First-principles data

With rev-vdW-DF2, we obtain for Ti(C$_6$H$_6$) on the silicon-terminated (021) surface of C49-phase TiSi$_2$ (lattice parameters a < c < b) a minimum adsorbate–surface Ti–Si distance of 2.50 Å, a nearest-neighbour distance from adsorbate Ti to surface Ti of 2.94 Å, a maximum Ti–C bond distance in the adsorbate of 2.43 Å and a maximum C–C bond distance in the adsorbate of 1.43 Å.